Crystal & Symmetry & System & Theory & Remark & Result \\
\hline
Cd$_5$S$_2$Te$_3$ & R3m & - & PET-OMat-S (machine-learned potential) & - & second-order elastic constant C$_{44}$ 11.56 GPa; Poisson's ratio (Hill) 0.343; polycrystalline longitudinal sound velocity 3.333 km/s; polycrystalline transverse sound velocity 1.631 km/s; Θ$_D$ (elastic) 171.6 K \\
NaPd$_3$B & P6/mmm & - & PBEsol & - & calculated energy gap 0.00 eV \\
ScAlN$_2$ & R-3m & -1.6% uniaxial strain along [11-20] & r²SCAN & - & lattice constant c 14.80 angstrom; mass per unit volume 4.251 g/cm3; average distance from each atom to its closest neighbor 2.095 angstrom; shortest bond length from Al to its first coordination sphere 2.062 angstrom; largest Al–ligand distance in the first coordination shell 2.111 angstrom; mean ε$_{trans}$ 0.356 % \\
KNaAg2Te2 & P-3m1 & - & PBEsol & - & CBM effective mass 0.06 m_0 \\
CsK2Cu3As2 & R-3m & - & PBEsol & - & second-order elastic constant C$_{33}$ 43.07 GPa; second-order elastic constant C$_{44}$ 20.32 GPa; max. Γ phonon freq. (computed cell) 293.0 1/cm; enthalpy of mixing ΔH$_{mix}$ from the R-3m end members K$_3$Cu$_3$As$_2$ and Cs$_3$Cu$_3$As$_2$ -18.40 meV per atom; Poisson's ratio (Hill) 0.264; polycrystalline longitudinal sound velocity 3.183 km/s \\
SrAg$_2$PbGe & Imm2 & - & r²SCAN & - & lowest zone-centre optic mode frequency (negative when imaginary) 56.16 1/cm \\
Hf$_3$TaAs & Pm-3m & - & r²SCAN & - & lowest zone-centre optic mode frequency (negative when imaginary) -69.31 1/cm \\
Sr2ZnO2Br2 & C2/m & - & PBEsol & without LO-TO splitting & top zone-centre optical mode 687 1/cm \\
MgTiN2 & R-3m & +3% biaxial strain in the (0001) plane & HSE06 & - & calculated energy gap 1.49 eV \\
LaYO$_3$ & P2$_1$/m & - & r2SCAN+D3(BJ) & - & lowest zone-centre optic mode frequency (negative when imaginary) 92.63 1/cm; mean clamped-ion dielectric constant 3.546; long-wavelength index of refraction (isotropic average) 1.883 \\
Ga$_5$PAsSb$_3$ & R3m & +1.5% uniaxial strain along [11-20], other dimensions held & PET-OMat-S (machine-learned potential) & - & strain energy 1.702 meV per atom; uniaxial stress σ (positive in tension) 1.349 GPa \\
LaYPd$_2$ & Amm2 & - & SevenNet-0 (machine-learned potential) & - & cell volume per atom 24.2 Å^3/atom \\
Ti$_4$CuC$_2$Sb & P-6m2 & - & PBEsol & - & average DOS within approximately ±0.2 eV of the Fermi level 0.705 states/eV per atom \\
TaW$_2$Mo$_3$ & P4/mmm & - & PBEsol & - & average DOS within approximately ±0.2 eV of the Fermi level 0.483 states/eV per atom; G$_{Hill}$ 133.7 GPa; modulus of elasticity (Hill average) 346.6 GPa; second-order elastic constant C$_{11}$ 509.3 GPa; second-order elastic constant C$_{12}$ 178.0 GPa; second-order elastic constant C$_{13}$ 169.7 GPa \\
In$_3$GaP$_3$As & Pm & at 2 GPa & PET-MAD-S 1.6 (machine-learned potential) & - & lowest zone-centre optic mode frequency (negative when imaginary) 56.41 1/cm \\
V$_6$PtCd & Pm-3 & on the lattice of V6PtIn & HSE06 & - & calculated energy gap 0.00 eV \\
InAl$_3$As$_2$Sb$_2$ & R3m & - & r2SCAN+SOC & - & hole effective mass m$_h$* harmonically averaged over directions 0.174 m_0 \\
TaAsO & P2$_1$/c & - & r²SCAN & - & cell volume per atom 15.5 Å^3/atom \\
YInOSe$_2$ & P4/nmm & - & HSE06 & - & lowest zone-centre optic mode frequency (negative when imaginary) 16.89 1/cm \\
CsCl-type CoSi & - & -2.25% biaxial strain in the (001) plane, other dimensions held & PBEsol & - & net magnetization 0.21 μ_B/atom \\
Ba$_2$ZnGe & Fm-3m & on the lattice of Ba2ZnSn & PBEsol+SOC & - & calculated energy gap 0.00 eV \\
LaMgNi$_2$Ga$_2$ & P-3m1 & at 3 GPa & r²SCAN & - & average DOS within approximately ±0.2 eV of the Fermi level 0.556 states/eV per atom \\
CdSiPBi & I2$_1$2$_1$2$_1$ & +2.4% uniaxial strain along [010] & r²SCAN & - & largest Cd–ligand distance in the first coordination shell 2.858 angstrom; mean ε$_{trans}$ -0.868 % \\
TiTaCu & P4/nmm & - & PBEsol & - & average DOS within approximately ±0.2 eV of the Fermi level 0.921 states/eV per atom; G$_{Hill}$ 66.26 GPa; modulus of elasticity (Hill average) 174.9 GPa; second-order elastic constant C$_{11}$ 215.3 GPa; second-order elastic constant C$_{12}$ 135.2 GPa; second-order elastic constant C$_{13}$ 127.8 GPa \\